When BP (F-43m) with Te on 1.56% of the P sites (6.7×10²⁰ cm⁻³) (periodic array of neutral dopants, at the undoped r2SCAN lattice, no spin-orbit coupling) is calculated with LAK on r²SCAN geometries (remark: not checked against measurements), the Fermi energy measured from the bottom of the conduction band is 0.187 eV.
We ran optB88-vdW//rev-vdW-DF2 on the elementary step CH3CH* + * → CH3* + CH* on Ir(100) (remark: the same calculation in rev-vdW-DF2 missed its lab check) and found that its energy barrier for the surface reaction from the adsorbed initial state is 1.22 eV.
We ran HSE06 hybrid DFT on a C dangling bond with three Si neighbors and an added O atom near the polar 4H-SiC/SiO2 interface (0.9 Å inside 4H-SiC from interface 2, SiO2/4H-SiC on the (000-1) C face) (remark: one site in one model; the site was built around H, so may be tight; a lower structure may be missing; not checked against measurements) and found that its ΔE_pass (molecular O2 reference, EF at 4H-SiC midgap, negative if exothermic) is -1.05 eV and its passivation reaction energy (negative if exothermic) from H2O, releasing H2 (Fermi level at mid-gap of 4H-SiC) is 1.57 eV.
We ran HSE06 hybrid DFT on the (C_O + Y_Hf) complex in monoclinic HfO2 [P2_1/c] (most stable geometry for each charge state) (remark: not checked against measurements) and found that its relaxation volume in charge state +3 with the Fermi level at the valence band maximum is 8.3 Å^3, its defect relaxation volume in charge state +3 at EF = E_CBM is 8.5 Å^3, its biaxial strain coefficient of the formation energy ((001) plane, tensile strain positive) in charge state +3, Fermi energy at the valence-band maximum is -212 meV/% and its dE_f/dε (uniaxial stress ∥ [100], tensile ε > 0, q = +3, EF = E_VBM) is -7 meV/%.
We ran HSE06 on r²SCAN geometries on an In atom (with a share of the trapped electrons; neighbours O at 2.17, 2.18, 2.20 and 2.26 Å; H at 2.12 Å; nearest metal In at 2.69 Å; 1.79 Å from the defect) at an O vacancy holding one H (charge -1; as H on metal; the missing O was bonded to 4 In; nearest metals In at 1.8 Å, In at 2.1 Å, In at 2.5 Å, In at 2.5 Å and Ga at 3.4 Å) in non-crystalline In–Ga–Zn oxide with [In]:[Ga]:[Zn] = 4:1:1 (remark: such values missed their lab check, which had only other elements; a learned potential made the glass; it may ionize in a larger cell; metals trap two of the electrons, and in HSE06 such forms are almost never as stable as charge +1) and found that its nuclear quadrupole interaction constant C_Q(¹¹⁵In) is -203 MHz and its EFG asymmetry parameter η is 0.15.
When the (Hf_Ga + O_i) complex in monoclinic Ga2O3 (most stable geometry for each charge state) is calculated with HSE06 hybrid DFT (remark: not checked against measurements), the relaxation volume in charge state -1 with the Fermi level at the valence band maximum is 18.4 Å^3, the defect relaxation volume in charge state -1 at EF = E_CBM is 11.0 Å^3, the biaxial strain coefficient of the formation energy ((001) plane, tensile strain positive) in charge state -1, Fermi energy at the valence-band maximum is -304 meV/% and the dE_f/dε (uniaxial stress ∥ [100], tensile ε > 0, q = -1, EF = E_VBM) is -52 meV/%.
We ran HSE06 ΔSCF on r²SCAN geometries on an In atom (with a share of the trapped electrons; neighbours O at 2.20, 2.22, 2.30, 2.41 and 2.42 Å; nearest metal In at 2.84 Å; 1.85 Å from the defect) at an O vacancy with one H 2.1 Å away (charge -1; as H on metal; the missing O was bonded to 3 In; the metals nearest to the vacant site are In at 1.6 Å, In at 1.8 Å, In at 2.1 Å, In at 3.6 Å and In at 3.8 Å) in In2O3 with an amorphous structure (remark: not checked against measurements; a learned potential made the glass; it may ionize in a larger cell; metals trap two of the electrons, and in HSE06 such forms are almost never as stable as charge +1; without the cell's charged background, about 0.2 eV higher per unit of positive charge) and found that its In 3d core-level binding energy shift relative to the In average in the defect-free film is -0.38 eV.
When an In atom (bonded to 6 O at 2.05 to 2.59 Å) in amorphous In-Ga-O with In:Ga = 1:1 (undefected host, quenched structure no. 5) is calculated with HSE06 on r²SCAN geometries (remark: such values missed their lab check, which had only other elements; a learned potential made the glass; the sign means little, as η is near 1), the nuclear quadrupole interaction constant C_Q(¹¹⁵In) is -70 MHz.
When cyclo[CH(SiI)CHCHCHCH]* on Si-terminated Mo5Si3(110) is calculated with RPBE//rev-vdW-DF2 (remark: the same calculation in rev-vdW-DF2 missed its lab check; a bond is so stretched that an adsorbate may be little more than its pieces), the ΔEf [HI(g)/SiH4(g)/CH4(g)/H2(g) reference] is 5.74 eV.
We ran PBEsol ΔSCF on r²SCAN+rVV10 geometries on an I atom (bonded to 3 Pt of the surface; one of 2 alike) of reacted SiH2I2 (split into SiH (on Pt), H (on Pt) and 2 × I (on Pt)) on clean Pt(111) surface (adsorbed at an areal density of 0.94/nm²) (remark: not checked against measurements; other products may be lower) and found that its BE(I 3d5/2) + Φ(adsorbate-free surface) − BE(I 3d5/2, I bonded to Si in SiH2I2 gas) is -1.18 eV.
We ran HSE06 on r²SCAN+rVV10 geometries on (Ga, Y)-codoped w-AlN with Ga on 12.5% and Y on 12.5% of cation sites (zero pressure, single Al36Ga6Y6N48 SQS realization, uniform (no nucleation or domain walls) switching through the layered hexagonal structure) and found that its theoretical bandgap energy (at the transition state) is 3.59 eV.
When a free-standing (111) slab, 0.76 nm thick, of OsSi [Pm-3m] (9 atomic layers, symmetric Si termination) is calculated with r2SCAN meta-GGA, the DOS at EF is 0.313 states/(eV atom).